the gas-phase reaction Si(CH3)3(OCH3) + Si(O)(OSiH3)3 → Si(CH2)(CH3)2(OCH3) + Si(OH)(OSiH3)3 (second reactant: a molecular model of a non-bridging oxygen, which is an Si-O radical; surface modeled: silica) was studied in CCSD(T)//ωB97X-D3(BJ) (remark: not checked against measurements), where its reaction enthalpy at 298 K equals -93.6 kJ/mol.
wurtzite AlN with H replacing N at the 180° domain wall on (101̄0) (IDB*-type inversion domain wall (zigzag), defect in the +2 charge state, areal defect density 1/93 Å⁻², flat-wall migration) was studied in r2SCAN on r2SCAN+rVV10 geometries (remark: not checked against measurements), where its barrier for the same area of wall without the defect equals 3.110 eV.
Within r2SCAN-D4//ωB97X-D3(BJ), the gas-phase dissociation H2O2 → OH + OH (parent molecule: hydrogen peroxide) (remark: not checked against measurements) is found to have a bond dissociation energy at 0 K of 1.93 eV.
Within r2SCAN+rVV10, vacancy-compensated Gd-doped Pca2₁ HfO₂, Gd on 6.25% of cation sites and vacancies on 1.56% of O sites ((111) film, -2% biaxial strain, one Hf₃₀Gd₂O₆₃ SQS) is found to have a mean Born effective charge of Gd of 4.04 e, a mean Born effective charge of Hf of 5.17 e and a mean Born effective charge of O of -2.59 e.
Within DFT-HSE06, N at the O position (N_O) in alpha-quartz germanium dioxide (#152) (charge 0, spin 1/2, about C1 symmetry, nucleus: Ge with 3 O at 1.74 to 1.75 Å and 1 N at 1.82 Å, 1.82 Å from the atom with the most spin, mean of 2 alike) (remark: the isotropic part lacks core polarization) is found to have an isotropic ⁷³Ge hyperfine coupling a of 22.6 MHz and an axial ⁷³Ge hyperfine coupling b (A∥ = a + 2b) of -0.55 MHz.
Within harmonic transition-state theory on RPBE//rev-vdW-DF2, the reaction Mo(Cp)* + H* → Mo* + CpH* on Si-terminated Mo3Si(110) (remark: a lower minimum lies just before the saddle; only an estimate, as no saddle converged) is found to have a log10 of the forward rate constant in s⁻¹ (200 °C, per site at unit coverages) of -15.9, a log10 of the forward rate constant in s⁻¹ (300 °C, per site at unit coverages) of -10.7 and a log10 of the forward rate constant in s⁻¹ (400 °C, per site at unit coverages) of -7.1.
An O atom (bonded to 1 In and 2 Ga; 2.42 Å from the defect) at an O vacancy (charge +2; the missing O was bonded to 2 In and 1 Zn; nearest metals Zn at 2.1 Å, In at 2.2 Å, In at 2.4 Å, Ga at 3.1 Å and Ga at 3.4 Å) in amorphous InGaZnO4 was studied in LAK on r2SCAN geometries (remark: such values missed their lab check; a learned potential made the glass), where its quadrupole coupling C_Q of ¹⁷O equals 4.69 MHz.
Within DFT-r2SCAN, Gd-substituted wurtzite GaN (8.33% cation-site substitution) (Ga₄₄Gd₄N₄₈ SQS (one configuration), (0001) film strained biaxially by +1%, homogeneous +P to -P or reverse switching through the layered hexagonal structure) (remark: not checked against measurements) is found to have a switching barrier of 463.3 meV per formula unit and an energy of the reversed state relative to the start, with the dopants left in place of 0.5 meV per formula unit.
Within DFT-HSE06, H hopping between interstitial positions in ferroelectric orthorhombic hafnium oxide (path: the lowest for long-range travel along one line, charge +1) (remark: not checked against measurements) is found to have a migration barrier of 0.83 eV.
Fe on an interstitial site at the 90° Lomer dislocation in cubic silicon (Si) (#227) (Burgers vector 1/2⟨110⟩, line along ⟨110⟩, glide plane (001), core structure: 5/7 ring, one defect per 15.4 Å of line) was studied in DFT-r2SCAN (remark: the crystal between the cell's cores is strongly sheared), where its distance from Fe to its nearest atom (in the bulk, charge +1) equals 2.41 Å, its Löwdin charge of Fe (in the bulk, charge +1) equals 0.77 e and its Hirshfeld moment of Fe (in the bulk, charge +1) equals 2.46 μB.
An unsupported nanowire of diameter 1.28 nm with its axis along [001], made of tetragonal tungsten disilicide (WSi₂) (#139) (wire stoichiometry W₂₅Si₅₀, 75 atoms in the 1D unit cell) was studied in RPBE on rescaled r2SCAN geometries (remark: not checked against measurements), where its excess energy over the bulk crystal (0 K) equals 0.592 eV/atom and its excess energy per nominal surface area (0 K) equals 2.22 J/m².
Tricarbonyl(trimethylenemethane)ruthenium adsorbed on a full inhibitor layer of (dimethylamino)trimethylsilane (bound by SiMe3(NMe2) → SiC5H14N* + ½ H2; 2.0 per nm²), less one molecule per cell, on bare (110) face of tungsten (at a gas pressure of 10 Pa, in a 1.48 nm² simulation cell) was studied in transition-state theory on r2SCAN+rVV10 (remark: not checked against measurements; with estimated vibrations), where its log10 of the equilibrium fractional coverage by the intact molecule, ignoring reactions (250 °C) equals 0.0.
CH₂CNHC adsorbed on the Co/Si termination of CoSi(100) was studied in rev-vdW-DF2 (remark: this method missed its lab check), where its formation energy (against CH4(g), NH3(g) and H2(g)) equals 4.23 eV.
Within rev-vdW-DF2, MoOBr2 adsorbed on Si-terminated tetragonal MoSi2(112) (remark: some starts fell apart, so it may be short-lived) is found to have a zero-point energy change on adsorption of 0.03 eV, a net Bader charge on the adsorbate of -1.57 e, a work function change on adsorption (one adsorbate per 1.24 nm²) of 0.39 eV and a highest harmonic wavenumber of the adsorbate of 658 cm-1.
orthorhombic Pd₃Pb₂Te₂ (palladium lead telluride) (#59) (DFT-r2SCAN optimised structure, a0 < c0 < b0) was studied in DFT-r2SCAN, where its ballistic conductance per area (across the (001) plane) equals 0.159 ×10¹⁵ S/m², its ballistic conductance per area (across the (100) plane) equals 0.236 ×10¹⁵ S/m², its ballistic conductance per area (across the (010) plane) equals 0.234 ×10¹⁵ S/m², its ballistic conductance per area (across the (110) plane) equals 0.242 ×10¹⁵ S/m², its ballistic conductance per area (across the (101) plane) equals 0.209 ×10¹⁵ S/m² and its ballistic conductance per area (across the (011) plane) equals 0.209 ×10¹⁵ S/m².
Within optB88-vdW//rev-vdW-DF2, the reaction Ru(EtCp)2* → Ru(cyclo[C(CHCH3)CHCHCHCH])(EtCp)* + H* on Ru(0001) precovered with 0.6 (EtCp) per nm² (slab cell with a surface area of 1.59 nm²) (remark: the same calculation in rev-vdW-DF2 missed its lab check on clean surfaces' barriers) is found to have an activation barrier from the adsorbed reactant of 0.62 eV and an energy of the transition state less that on the clean surface, both relative to the gas of 0.20 eV.
Within r2SCAN+rVV10, monolayer MoS2, after adsorbing 0.7 O per nm² (1.40 nm² cell) is found to have a number of broken back bonds in the cell of 0.0.
Interstitial Ru in zinc-blende GaP (F-43m) was studied in r2SCAN with HSE06 band edges (remark: a lower state may be missing; less sure for a partly filled d or f shell), where its transition level above valence band (+2/+1) equals 0.53 eV, its transition level below conduction band (+2/+1) equals 1.73 eV, its transition level above valence band (+1/0) equals 0.93 eV, its transition level below conduction band (+1/0) equals 1.33 eV, its transition level above valence band (0/-2) equals 1.83 eV and its transition level below conduction band (0/-2) equals 0.43 eV.
Cr at the Mg position (Cr_Mg) in rock-salt magnesium oxide (most stable geometry for each charge state) was studied in DFT-r2SCAN (remark: the supercell may bias an open shell's anisotropy; not checked against measurements), where its slope of the formation energy with tensile biaxial strain in the (001) plane (charge +1, Fermi level at the valence band top) equals 11 meV/% and its slope of the formation energy with tensile strain under uniaxial stress along [110] (charge +1, Fermi level at the valence band top) equals 5 meV/%.
the aqueous cleavage of the Si-C bond of Si(OH)3-CH2SiH3 (a cluster model of SiC or SiCO) by HF with H3O⁺ (3 further explicit waters, etchant at 1 mol/L, its parts already together, dissociative path) was studied in PBE0-D3(BJ)/SMD//B3LYP-D4 (remark: this method missed its lab check; the change with temperature is unreliable), where its log10 of the Eyring rate per bond in s⁻¹ (80 °C, 1 mol/L of preassociated etchant) equals -10.2.
AlMe3/Ge(110):H with one H on every top Ge atom (0.74 intact molecules per nm²) was studied in HSE06-D3//r2SCAN+rVV10 (remark: not checked against measurements), where its adsorption energy (against half a free Al2Me6 molecule) equals -0.07 eV.
Within LAK on r2SCAN geometries, an O atom (bonded to 2 In, 1 Ga and 1 Zn at 2.03 to 2.18 Å) in amorphous oxide with a metal composition of In:Ga:Zn = 5:1:3 (melt-quench model no. 3, without defects) (remark: such values missed their lab check; a learned potential made the glass) is found to have a quadrupole coupling C_Q of ¹⁷O of -2.26 MHz.
Within transition-state theory on rev-vdW-DF2//r2SCAN+rVV10, the reaction N-H* + BCl3 → N-BCl2* + HCl on a-Si₂N₂O (NH₂: 1.7 nm⁻², OH: 3.4 nm⁻², NH: 3.4 nm⁻²) (at a gas pressure of 10 Pa, in a 1.18 nm² simulation cell) (remark: this method missed its lab check on sticking probabilities; its edge-sharing tetrahedra may be unusually reactive; one patch of a glass that a learned potential made; the adsorbed by-product has given its proton to another atom; the slab has a lower form; with estimated vibrations) is found to have a log10 of the reverse rate constant in s⁻¹ (250 °C) of 10.3.
Within HSE06 (partly with r2SCAN force constants) + T-matrix and Boltzmann transport, a vacancy on N's site in wurtzite InN (P63mc) (charge +3, no free-carrier scattering, averaged over directions) (remark: the same calculation in r2SCAN missed its lab check on dopants that give free carriers; the defect's scattering is probably a little low; a lower structure may have been missed; this charge state may not be the stable one) is found to have a lattice thermal conductivity at 300 K (1e17 defects/cm³) of 132 W/(m K), a lattice thermal conductivity at 300 K (1e18 defects/cm³) of 126 W/(m K), a lattice thermal conductivity at 300 K (1e19 defects/cm³) of 97.8 W/(m K), a lattice thermal conductivity at 300 K (1e20 defects/cm³) of 43.9 W/(m K) and a lattice thermal conductivity at 300 K (1e21 defects/cm³) of 13.5 W/(m K).